Calculated properties

At the GGA-PBEsol level, Ba3Pt7B2 (space group R-3m, rhombohedral) shows a phonon contribution to the resistivity at T = 300 K along the best-conducting axis, including spin-orbit effects of 18.70 micro-ohm cm, an electrical resistivity anisotropy ratio (max/min) including spin-orbit coupling of 2.57, a Ziman electron-phonon resistivity at 77 K with SOC of 5.72 micro-ohm cm, a temperature coefficient of the phonon-limited resistivity at 300 K with spin-orbit coupling of 0.373 % per K, a Drude electron collision time at 300 K with spin-orbit effects included of 21.5 fs and an unscreened plasma energy ħω_p (PBEsol, spin-orbit interaction included) of 2.69 eV.
At the GGA-PBEsol level, Nb5Ir (space group Cmmm, orthorhombic) shows a phonon contribution to the resistivity at T = 300 K along the best-conducting axis, including spin-orbit effects of 8.19 micro-ohm cm, an electrical resistivity anisotropy ratio (max/min) including spin-orbit coupling of 1.97, a Ziman electron-phonon resistivity at 77 K with SOC of 1.33 micro-ohm cm, a temperature coefficient of the phonon-limited resistivity at 300 K with spin-orbit coupling of 0.374 % per K, a Drude electron collision time at 300 K with spin-orbit effects included of 15.0 fs and an unscreened plasma energy ħω_p (PBEsol, spin-orbit interaction included) of 5.55 eV.
At the GGA-PBEsol level, YAgBi2 (space group P4/nmm, tetragonal) shows a phonon contribution to the resistivity at T = 300 K along the best-conducting axis, including spin-orbit effects of 29.73 micro-ohm cm, an electrical resistivity anisotropy ratio (max/min) including spin-orbit coupling of 2.10, a Ziman electron-phonon resistivity at 77 K with SOC of 7.66 micro-ohm cm, a temperature coefficient of the phonon-limited resistivity at 300 K with spin-orbit coupling of 0.343 % per K, a Drude electron collision time at 300 K with spin-orbit effects included of 11.9 fs and an unscreened plasma energy ħω_p (PBEsol, spin-orbit interaction included) of 3.38 eV.